wolframite-type scandium niobate, zinc atom occupying a niobium lattice site, site fraction 1/4 | DFT-r2SCAN | M_tot per cell 3 μ_B | max. atomic spin moment m_s 0.712 μ_B
CuV₂F₁₂, oxygen atom occupying a fluorine lattice site (site 6 of 6) in a sheet, doped with 8.33% oxygen | TASK | M_tot per cell 2 μ_B | max. atomic spin moment m_s 1.105 μ_B